Calculated properties

PBEsol gives Mn$_{2}$Al$_{3}$ (I4/mmm, no. 139) a density of states within about 0.4 eV of the Fermi level of 0.776 states/eV per atom, a spin polarisation near the Fermi level of -68.65 %, a highest zone-centre vibration of the computed cell of 392.0 cm⁻¹ and a largest spin moment on one atom of 1.408 μB.